Simulation summary

WCl5 adsorbed on bare NiSi(010), in the setting Pnma, whose b is the shortest axis, coverage 0.89 per nm², intact
functional: r2SCAN+rVV10
remark: the thin slab distorts; the surface is metastable, as it has a lower form; at best metastable, as a reacted form is lower in r2SCAN+rVV10
shortest adsorbate–surface W–Ni distance: 3.08 Å
shortest adsorbate–surface W–Si distance: 2.53 Å
shortest adsorbate–surface Cl–Ni distance: 2.26 Å
shortest adsorbate–surface Cl–Si distance: 2.22 Å
largest W-Cl bond length change, adsorbed minus free molecule: 0.388 Å